First-principles data

We ran r²SCAN+rVV10 on AlZn₄AuAgPd₃ in P4mm, no. 99 and found that its computed VBM–CBM gap is 0.0 eV.
We ran r²SCAN+rVV10 on CuBiSe₂ in Pnma, no. 62 and found that its computed VBM–CBM gap is 0.5 eV.